{"formula": "dissociation of adsorbed Ru(dmbd)(CO)3 into adsorbed Ru(CO)3 and adsorbed dmbd on Ru(10-15) carrying 5.9 preadsorbed NH per nm²", "case": "1.69 nm² cell, dmbd: 2,3-dimethylbutadiene", "xc": "harmonic transition-state theory on optB88-vdW//rev-vdW-DF2", "remark": "the same calculation in rev-vdW-DF2 missed its lab check on clean surfaces' barriers; the layer rearranges into a higher form than its reference, and a lower one may exist; an adsorbed state may be short-lived; the search may have missed a lower arrangement of the layer; may be too fast, as any rise to the separated fragments isn't counted", "log₁₀ of the forward rate constant k_f (s⁻¹) at 200 °C": 6.2, "log₁₀ of the forward rate constant k_f (s⁻¹) at 300 °C": 7.5, "log₁₀ of the forward rate constant k_f (s⁻¹) at 400 °C": 8.4}
{"formula": "reaction Rh(EtCp)(cod)* → Rh(cyclo[C(CHCH3)CHCHCHCH])(cod)* + H* on Rh(211) precovered with 7.9 NH per nm²", "case": "1.78 nm² cell, cod: 1,5-cyclooctadiene", "xc": "harmonic transition-state theory on rev-vdW-DF2", "remark": "this method missed its lab check on clean surfaces' barriers; may be too fast, as any rise to the separated fragments isn't counted", "log₁₀ of the forward rate constant k_f (s⁻¹) at 200 °C": 5.9, "log₁₀ of the forward rate constant k_f (s⁻¹) at 300 °C": 7.0, "log₁₀ of the forward rate constant k_f (s⁻¹) at 400 °C": 7.8}
{"formula": "the reaction CH3OH* → CH2OH* + H* on Ir(211) precovered with 1.6 (MeCp) per nm²", "case": "1.82 nm² cell", "xc": "harmonic transition-state theory on RPBE//rev-vdW-DF2", "log₁₀ of the forward rate constant k_f (s⁻¹) at 200 °C": 6.8, "log₁₀ of the forward rate constant k_f (s⁻¹) at 300 °C": 7.8, "log₁₀ of the forward rate constant k_f (s⁻¹) at 400 °C": 8.5, "lg(k_rev/s⁻¹) at 300 °C, site-normalised, unit coverages": 1.5}
{"formula": "SiH(CH3)3* → Si(CH3)3* + H* on Mo(110) already carrying 2.9 × 10¹⁴ (CH3)3CN/cm²", "case": "cell cross-section 1.75 nm^2", "xc": "harmonic transition-state theory on RPBE//rev-vdW-DF2", "remark": "the saddle is mainly another motion than the bond's breaking; may be too fast, as any rise to the separated fragments isn't counted; the reactant is unbound in this method, so this means little", "log₁₀ of the forward rate constant k_f (s⁻¹) at 200 °C": -8.5, "log₁₀ of the forward rate constant k_f (s⁻¹) at 300 °C": -5.2, "log₁₀ of the forward rate constant k_f (s⁻¹) at 400 °C": -2.8}